Q: What does PBEsol ΔSCF on r2SCAN+rVV10 geometries give for a surface Ga atom (bonded to 5 O, and to O of the adsorbate; 1.8 Å below the adsorbate-free surface's top heavy atom) beside intact adsorbed MeOH on hydroxylated β-Ga2O3(010), with 5.8 terminal OH and 5.8 bridging OH per nm² (coverage 0.73 per nm²) (remark: its lab check passed, but had no case like this)?
A: The Ga 2p3/2 BE shift from the substrate signal is 0.10 eV.

Task: estimate the LAK on r2SCAN geometries result for an In atom (bonded to 6 O; to 7 O without the defect; 2.39 Å from the defect) at an O vacancy (charge +2; the missing O was bonded to 2 In and 1 Ga; nearest metals Ga at 2.1 Å, In at 2.4 Å, In at 2.4 Å, Zn at 2.9 Å and In at 3.5 Å) in amorphous multicomponent oxide with In, Ga and Zn cations in a mole ratio of 10:1:1 (remark: such values missed their lab check, which had only other elements; a learned potential made the glass; the sign means little, as η is near 1).
Answer: QCC C_Q for In-115 -206 MHz

Task: estimate the HSE06 result for tungsten substituting for hafnium near the interface of amorphous HfO2 on amorphous SiO2 (at a depth of 0.3 Å in amorphous HfO2 from interface 2, 7-fold coordinated by O) (remark: one site in one model).
Answer: net spin moment, q = +1 1 Bohr magnetons, shortest bond length of the W atom, to O, charge state +1 1.804 Å, IAO charge on the tungsten atom (q = +1) 1.87 e and largest local magnetic moment by Hirshfeld analysis, on W, charge state +1 0.77 Bohr magnetons

Q: What does rev-vdW-DF2 give for the band of the O-H stretch of weakly hydrogen-bonded OH bonded to Si and Zn (one mode per cell) at the reacting site after the step Zn-O-H* + Hf(NMe2)4 → Zn-O-Hf(NMe2)3* + HNMe2 (earlier: ZnMe2 binds at O-H and loses Me as CH4, then H2O replaces the grafted group's Me with OH, releasing CH4) on hydroxylated α-cristobalite SiO2(101) (single silanols, 4.9 OH/nm²) (cell area 1.6 nm²) (remark: not checked against measurements; the product may have lower forms)?
A: The infrared band strength per cell for out-of-plane polarisation is 4.7 km/mol.

Q: What does G0W0@ωB97X-D3(BJ)//ωB97X-D3(BJ) give for gaseous SiMe3(OPh) (name: trimethyl(phenoxy)silane)?
A: The ionization energy of occupied level 13, counted from the highest, degenerate levels grouped is 15.4 eV, the ionization energy of occupied level 14, counted from the highest, degenerate levels grouped is 15.5 eV, the ionization energy of occupied level 15, counted from the highest, degenerate levels grouped is 16.6 eV, the ionization energy of occupied level 16, counted from the highest, degenerate levels grouped is 17.8 eV, the ionization energy of occupied level 17, counted from the highest, degenerate levels grouped is 19.5 eV and the ionization energy of occupied level 18, counted from the highest, degenerate levels grouped is 19.8 eV.

Task: estimate the rev-vdW-DF2 result for the N adatom on Cp-covered Ir(111) (1.9 Cp nm⁻²) (surface cell area 1.61 nm²) (remark: the layer has a lower arrangement that the search missed).
Answer: shortest N–Ir bond length between adsorbate and surface 1.96 Å

Task: estimate the RPBE//rev-vdW-DF2 result for CH3CH2CH2N(CH3)CH3 adsorbed on the Al-terminated Ni2Al3(10-11) surface (remark: the same calculation in rev-vdW-DF2 missed its lab check).
Answer: adsorption energy (negative values indicate binding) -0.18 eV and formation energy (gas-phase references: CH4, NH3, H2) 4.58 eV

Task: estimate the LAK on r2SCAN geometries result for an O atom (bonded to 4 Zn at 1.98 to 2.10 Å) in amorphous multicomponent oxide with In, Ga and Zn cations in a mole ratio of 2:1:3 (non-defective cell, melt-quench realization 4) (remark: such values missed their lab check; a learned potential made the glass).
Answer: C_Q(¹⁷O) -3.16 MHz

Task: estimate the HISS result for substitutional N on the S site in 2H-molybdenum disulphide (M_tot = 1 μ_B at q = 0, M_tot = 0 μ_B at q = -1) (remark: such values missed their lab check).
Answer: vertical transition energy for radiative electron capture, initial charge state 0 1.02 eV, vertical photoionization energy for electron emission from charge state -1 1.10 eV, vertical emission energy for radiative hole capture at charge state -1 0.23 eV and vertical photoionization energy for hole emission from charge state 0 0.31 eV

Q: What does DD-PBE0 on HSE06 geometries give for a pair made of a vacant O site and substitutional Y on the Hf site in HZO (space group Pc) (polar orthorhombic polymorph, (001) planes occupied alternately by hafnium and zirconium, net charge 0, electron spin 1/2, at the oxygen position averaging 2.11 Å from 2 Hf and 1 Zr, symmetry close to C1)?
A: The summed spin population Σρ(Hf) is 0.15 electrons, the summed spin population Σρ(O) is 0.35 electrons, the summed spin population Σρ(Y) is 0.19 electrons and the summed spin population Σρ(Zr) is 0.30 electrons.

Q: What does HISS give for Ir on Ti's site in tetragonal SrTiO3 (space group I4/mcm) (net spin 1 μB at charge 0 and 0 μB at charge -1) (remark: depends on the cell's size; may include a distortion of the host itself; such barriers missed their lab check, and real ones can be far lower)?
A: The height of the crossing point above the initial-state minimum in the configuration coordinate diagram, electron capture at q = 0 is 0.19 eV, the activation barrier for capture of an electron at charge 0, Marcus model is 0.18 eV and the Marcus activation energy for hole capture by the defect in charge state -1 is 0.58 eV.

Q: What does HSE06-D3(BJ)//r2SCAN+rVV10 give for a neutral In atom on Si's site in Si(001)-(2×1):Br (2.36 nm² surface cell) (remark: r2SCAN+rVV10 missed its lab check; its electronic state is in doubt)?
A: The E_seg, 9th → 1st (outermost) layer (negative if favorable) is -0.65 eV, the ΔE_seg (L9 → L2), <0 favourable is -0.16 eV, the energy change on moving the atom from the ninth to the third layer, between dimer rows is -0.29 eV, the energy of the atom in the third layer under a dimer row relative to the ninth layer is 0.14 eV, the fourth-layer segregation energy between the dimer rows, referenced to the ninth layer, negative if favourable is -0.21 eV and the layer-9-to-layer-4 segregation energy, beneath-dimer-row position, negative values favour segregation is 0.15 eV.

Task: estimate the PBEsol on HSE06 geometries result for a pair made of a vacant O site and substitutional Al on the Si site in zircon (ZrSiO4) (charge +2, spin 1/2, about C1 symmetry, nucleus: Si with 4 O at 1.61 to 1.68 Å, 3.31 Å from the atom with the most spin) (remark: the isotropic part lacks core polarization).
Answer: Fermi-contact hyperfine coupling a for silicon-29 1.94 MHz and b(²⁹Si) (A∥ = a + 2b) -0.36 MHz

Q: What does HSE06 on r2SCAN geometries give for an In atom (bonded to 6 O; to 5 O without the defect; 3.60 Å from the defect) at interstitial H (charge -1; as H on metal; nearest metals Zn at 1.7 Å, In at 1.9 Å, In at 3.1 Å, Zn at 3.2 Å and In at 3.2 Å) in amorphous In-Ga-Zn oxide (In:Ga:Zn = 4:1:1) (remark: such values missed their lab check, which had only other elements; a learned potential made the glass; usually not the lowest form at this charge)?
A: The QCC C_Q for In-115 is -204 MHz.

Q: What does r2SCAN ΔSCF on HSE06 geometries give for an O atom (bonded to 1 H at 1.04 Å and 2 Si at 1.74 to 1.79 Å; bonded to the added H; 0.4 Å into the amorphous SiO2 from the interface) at interstitial H (charge +1; 1.3 Å into the amorphous SiO2 from the interface) in a stack of SiO2 film on (1-100)-oriented 4H-SiC (remark: atoms' shifts narrowly missed their lab check; one small model of the interface)?
A: The O 1s core-level shift (CLS) referenced to the same atom in the defect-free cell is 2.84 eV.

Q: What does PBE0-D3(BJ)/SMD//B3LYP-D4 with no outer waters and a literature proton hydration energy give for the formation of neutral [Pb(C2O4)(H2O)2] and H⁺ from the [Pb(C2HO4)(H2O)2]⁺ cation in water (ligand, in any protonation state: oxalate) (remark: the same calculation in ωB97M-V/SMD missed its lab check; the method's mean absolute error on like measurements is 4.1 log units)?
A: The acid dissociation constant (pKa) at 25 °C is 0.3.

Task: estimate the r2SCAN+rVV10 result for the Pt(111)/w-AlN(0001)/Pt(111) capacitor in short circuit (8 cation planes thick, fcc Pt strained to fit the film, abrupt single-domain model, with 1/3 N removed and 1/3 O added for each outermost cation at its top interface, polarized away from the top interface, planes counted from the interface that the polarization points away from) (remark: not checked against measurements; an electrode reconstructed).
Answer: average Bader charge of the cations in cation plane 7 2.40 e and average Bader charge of the cations in cation plane 8 2.35 e

Q: What does r2SCAN+rVV10 give for one Ar atom on free-standing graphene with a trivacancy (at the saddle point for passage through the sheet)?
A: The energy cost of deforming the sheet is 0.74 eV and the total magnetic moment is 0.00 Bohr magnetons.

Q: What does PBEsol give for the band of the C-O stretch of O bonded to C and Ru (the lower in wavenumber of 2 such; one mode per cell) at the reacting site before the step W(CO)5* → W(CO)4* + CO* (earlier: W(CO)6 dissociates at its bond to CO) on bare (0001)-oriented Ru (cell area 1.0 nm²) (remark: such values missed their lab check in r2SCAN+rVV10)?
A: The harm. freq. is 1474 1/cm.

Task: estimate the r2SCAN result for a pair made of a vacant P site and substitutional Be on the In site in cubic indium phosphide (space group F-43m) (charge 0, Cs symmetry, local vibrational mode: the 3rd highest of 9) (remark: less sure, as it changed much with one k-point; may lie within the host's longitudinal optical band).
Answer: harm. freq. 347 1/cm

Task: estimate the harmonic transition-state theory on r2SCAN+rVV10//rev-vdW-DF2 result for the formation of Al(N(CH3)2)2* and N(CH3)2* from Al(N(CH3)2)3* on the RuAl(110) slab with both Al and Ru in the terminating layer (remark: the same calculation in rev-vdW-DF2 missed its lab check on barriers; the slab's lower magnetic state isn't used).
Answer: log10 of the forward rate coefficient in s⁻¹ at 200 °C 6.7, log10 of the forward rate coefficient in s⁻¹ at 300 °C 7.9, log10 of the forward rate coefficient in s⁻¹ at 400 °C 8.8, lg(k_rev/s⁻¹) at 300 °C, site-normalised, unit coverages 10.0 and log₁₀ of the surface reaction probability per collision from the gas phase at 300 °C 0.0

Q: What does LAK on r2SCAN geometries give for a Zn atom (bonded to 3 O; to 4 O without the defect; 3.38 Å from the defect) at an O vacancy holding one H (charge +1; as H on metal; the missing O was bonded to 1 In and 2 Ga; nearest metals Ga at 2.0 Å, In at 2.1 Å, Ga at 2.2 Å, Ga at 3.1 Å and In at 3.6 Å) in amorphous In-Ga-Zn oxide (In:Ga:Zn = 1:4:1) (remark: such values missed their lab check; a learned potential made the glass)?
A: The ⁶⁷Zn C_Q is 46.5 MHz.

Q: What does PBEsol give for Mg-Hf co-doped wurtzite AlN with 16.7% Mg and 16.7% Hf on the cation sites ((0001) epitaxial film, -3% biaxial strain, alloy modeled by one Al32Mg8Hf8N48 SQS, polarization reversal of 48 formula units along the lowest path found without constraints) (remark: not checked against measurements)?
A: The energy barrier to polarisation reversal, ΔEb is 66.1 meV per formula unit.

Q: What does HSE06 on r2SCAN geometries give for substitutional O on the Si site at a perfect 60° dislocation in silicon (space group Fd-3m) (Burgers vector 1/2⟨110⟩, line along ⟨110⟩, glide plane (111), core structure: glide set, with a 5/7 ring and its core atoms paired along the line, one defect per 15.4 Å of line) (remark: not checked against measurements)?
A: The lowest-formation-energy charge state in the dislocation core, EF at midgap is 0.00 e, the equilibrium charge state q in the bulk for EF = E_VBM + Eg/2 is 0.00 e and the charge transition level ε(0/-1) in the bulk, relative to the VBM is 0.81 eV.